Simulation summary

Nb2MoReSeS7, sheet by r²SCAN => electronic density of states near the Fermi level (within about 0.2 eV) 0.264 states/eV per atom
monoclinic Ni2BaGeAs (space group C2/m, #12) by GGA-PBEsol => electronic density of states near the Fermi level (within about 0.2 eV) 0.650 states/eV per atom
Bh PtCo by GGA-PBE => electronic density of states near the Fermi level (within about 0.2 eV) 0.954 states/eV per atom, average electron speed at the Fermi level 3.811 10⁵ m/s, spin polarization near the Fermi level -64.37 %, largest single-site spin moment (m_max) 1.891 Bohr magnetons [lab value: PtCo (CuAuI type, P4/mmm): ordered moment 1.6 μB (for Co, atomically ordered)]
trigonal V3S4Se2 (space group P-3m1, #164), +1.5% axial strain in the [11-20] direction by LDA => electronic density of states near the Fermi level (within about 0.2 eV) 0.787 states/eV per atom, largest single-site spin moment (m_max) 0.035 Bohr magnetons
HfSi2 (space group P6/mmm) by WC => electronic density of states near the Fermi level (within about 0.2 eV) 0.539 states/eV per atom, average electron speed at the Fermi level 7.180 10⁵ m/s
orthorhombic CoRu7 (space group Pmmm, #47), +2.4% equibiaxial strain in (001) by LDA => electronic density of states near the Fermi level (within about 0.2 eV) 1.290 states/eV per atom, spin polarization near the Fermi level -3.75 %, largest single-site spin moment (m_max) 0.828 Bohr magnetons
hexagonal BiRh (space group P63/mmc, #194), with the lattice vectors of PtBi by LDA (VWN) => electronic density of states near the Fermi level (within about 0.2 eV) 0.930 states/eV per atom, average electron speed at the Fermi level 5.040 10⁵ m/s
monoclinic Cu3Ni2 (space group C2/m, #12) by r²SCAN (remark: doubtful: the average over energy may be far from the value at the Fermi level itself, and can even change the other way) => electronic density of states near the Fermi level (within about 0.2 eV) 0.753 states/eV per atom
hexagonal Ir5La (space group P6/mmm, #191) by vdW-DF2 => electronic density of states near the Fermi level (within about 0.2 eV) 1.469 states/eV per atom
cubic FeSi (space group Fm-3m, #225) by TPSS (remark: not the ground state) => electronic density of states near the Fermi level (within about 0.2 eV) 1.354 states/eV per atom, average electron speed at the Fermi level 3.144 10⁵ m/s, spin polarization near the Fermi level -56.42 %, largest single-site spin moment (m_max) 1.656 Bohr magnetons
tetragonal TiZrN2 (space group P4/mmm, #123) by GGA-PBEsol => electronic density of states near the Fermi level (within about 0.2 eV) 0.406 states/eV per atom, average electron speed at the Fermi level 7.460 10⁵ m/s, ΔE relative to C2/m 16.03 meV per atom
orthorhombic Pb2NbScF6 (space group Amm2, #38) by r²SCAN+rVV10 (remark: doubtful) => electronic density of states near the Fermi level (within about 0.2 eV) 0.370 states/eV per atom